DFT results

Within LDA (VWN), NiAgY [No. 74] is found to have a DOS near EF (about ±0.2 eV) of 0.681 states/eV per atom.
Within r2SCAN, YNiO₃ (yttrium nickelate) [No. 167] is found to have a DOS near EF (about ±0.2 eV) of 0.347 states/eV per atom.
Ta5NbRh2 [P-4m2] was studied in PBEsol, where its DOS near EF (about ±0.2 eV) equals 0.546 states/eV per atom, its shear modulus (VRH average) equals 111.3 GPa, its E_Hill equals 288.8 GPa, its C11 equals 469.5 GPa, its C12 equals 119.9 GPa and its C13 equals 124.0 GPa.
SiGe₄C [No. 119] (at 3 GPa) was studied in PBEsol+D3, where its DOS near EF (about ±0.2 eV) equals 0.085 states/eV per atom.
Ca2HfZrSbP3 [Pm] was studied in SCAN+rVV10, where its DOS near EF (about ±0.2 eV) equals 0.153 states/eV per atom.
Zr3MoSi2Ge2 [Pmm2] was studied in PBEsol, where its DOS near EF (about ±0.2 eV) equals 0.586 states/eV per atom.
infinite-layer CuSrO₂ (+1.6% biaxial strain in the (001) plane) was studied in LAK, where its DOS near EF (about ±0.2 eV) equals 0.183 states/eV per atom and its mean Fermi velocity ⟨vF⟩ equals 6.667 10⁵ m/s.
Pd₃Ti [No. 139] was studied in r2SCAN, where its DOS near EF (about ±0.2 eV) equals 0.463 states/eV per atom and its mean Fermi velocity ⟨vF⟩ equals 3.884 10⁵ m/s.
Ba2ZnAu [P3m1] was studied in LDA, where its DOS near EF (about ±0.2 eV) equals 1.070 states/eV per atom.
Within vdW-DF2, RhRuTiGe [No. 216] (on the lattice of MnRuRhGe) is found to have a DOS near EF (about ±0.2 eV) of 1.377 states/eV per atom and a mean Fermi velocity ⟨vF⟩ of 1.592 10⁵ m/s.
Within HSE06, Hf4PtRh [P4/mmm] is found to have a DOS near EF (about ±0.2 eV) of 0.603 states/eV per atom.
Co₂IrNb [No. 123] (+0.8% biaxial strain in the (110) plane) was studied in HSE06, where its DOS near EF (about ±0.2 eV) equals 0.314 states/eV per atom, its mean Fermi velocity ⟨vF⟩ equals 5.293 10⁵ m/s, its elastic strain energy equals 2.970 meV/atom and its direction-averaged in-plane stress σip (positive for tension) equals 4.717 GPa.
SnPd₂Au₂Sb [No. 160] was studied in rev-vdW-DF2, where its DOS near EF (about ±0.2 eV) equals 0.404 states/eV per atom.
Al₃AgTi [No. 156] was studied in r2SCAN, where its DOS near EF (about ±0.2 eV) equals 0.588 states/eV per atom, its direction-averaged ωp equals 4.485 eV, its in-plane Drude plasma frequency equals 3.902 eV, its unscreened plasma frequency along c equals 5.469 eV, its ρ0λ averaged over transport directions equals 12.26 10⁻¹⁶ Ω m² and its ρ0λ within the basal plane equals 15.74 10⁻¹⁶ Ω m².
Within vdW-DF3-opt1, ordered Zr₀.₅Ti₀.₅Te₂ [No. 10] (remark: doubtful) is found to have a DOS near EF (about ±0.2 eV) of 0.356 states/eV per atom.
Ti6InSn2 [P-62m] was studied in AM05, where its DOS near EF (about ±0.2 eV) equals 0.839 states/eV per atom.
Within HSE06, Ta₂TiSb [No. 131] (on the lattice of TiV2Sb) is found to have a DOS near EF (about ±0.2 eV) of 0.606 states/eV per atom.
IrW₃ [No. 223] was studied in TPSS, where its DOS near EF (about ±0.2 eV) equals 0.954 states/eV per atom.
Within r2SCAN, Mo2Co3Pt [P-6m2] is found to have a DOS near EF (about ±0.2 eV) of 0.801 states/eV per atom, a spin polarisation near the Fermi level of -18.73 % and a largest on-site spin moment of 1.741 μB.
Within r²SCAN+D3(BJ)-ATM, Ti₂CGe MAX phase [No. 194] (+0.5% biaxial strain in the (10-10) plane) is found to have a DOS near EF (about ±0.2 eV) of 0.385 states/eV per atom, an elastic strain energy of 0.763 meV/atom and a direction-averaged in-plane stress σip (positive for tension) of 1.803 GPa.
ZnPdLaGe₂ [No. 119] (+2% biaxial strain in the (110) plane) was studied in MS2, where its DOS near EF (about ±0.2 eV) equals 0.251 states/eV per atom.
Within HSE12, SnWV₆ [No. 200] (on the lattice of V6WGe) is found to have a DOS near EF (about ±0.2 eV) of 0.439 states/eV per atom.
AlHf₂ [No. 189] (on the lattice of Ti2Al) was studied in HSE06, where its DOS near EF (about ±0.2 eV) equals 0.447 states/eV per atom.
CuAu-type IrNb (+1.6% biaxial strain in the (110) plane, other dimensions held) was studied in r2SCAN, where its DOS near EF (about ±0.2 eV) equals 0.809 states/eV per atom, its mean Fermi velocity ⟨vF⟩ equals 6.219 10⁵ m/s, its elastic strain energy equals 14.79 meV/atom and its direction-averaged in-plane stress σip (positive for tension) equals 8.985 GPa.
SrAuCuSi2 [I-4m2] (-1.6% uniaxial strain along [001]) was studied in MS2, where its DOS near EF (about ±0.2 eV) equals 0.310 states/eV per atom.
Within LDA, HfScN [No. 187] is found to have a DOS near EF (about ±0.2 eV) of 0.368 states/eV per atom.
Within LDA, In₃PtLa [No. 107] (-1% biaxial strain in the (001) plane) is found to have a DOS near EF (about ±0.2 eV) of 0.487 states/eV per atom.
Within r2SCAN, HfZrGe₂Sb₂ [No. 99] is found to have a DOS near EF (about ±0.2 eV) of 0.323 states/eV per atom, a direction-averaged ωp of 4.494 eV, an in-plane Drude plasma frequency of 5.234 eV, a ρ0λ averaged over transport directions of 18.55 10⁻¹⁶ Ω m² and a ρ0λ within the basal plane of 13.78 10⁻¹⁶ Ω m².
IrB (iridium monoboride) [No. 187] was studied in r²SCAN+SOC, where its DOS near EF (about ±0.2 eV) equals 0.372 states/eV per atom.
Within SOGGA, Al₄CoRu₂ [No. 166] (+2% uniaxial strain along [11-20]) is found to have a DOS near EF (about ±0.2 eV) of 0.514 states/eV per atom, an elastic strain energy of 3.576 meV/atom and an applied uniaxial stress (σ > 0 for tension) of 4.216 GPa.
Within r²SCAN+D3(BJ), AuPd₃ [No. 139] (-2.25% biaxial strain in the (100) plane) is found to have a DOS near EF (about ±0.2 eV) of 1.389 states/eV per atom, a mean Fermi velocity ⟨vF⟩ of 2.552 10⁵ m/s, an elastic strain energy of 5.195 meV/atom and a direction-averaged in-plane stress σip (positive for tension) of -2.774 GPa.
Within PBEsol, Pd₂TiMg [No. 225] (on the lattice of MgHfPd2) is found to have a DOS near EF (about ±0.2 eV) of 0.907 states/eV per atom, a mean Fermi velocity ⟨vF⟩ of 3.655 10⁵ m/s, a direction-averaged ωp of 4.551 eV and a ρ0λ averaged over transport directions of 9.213 10⁻¹⁶ Ω m².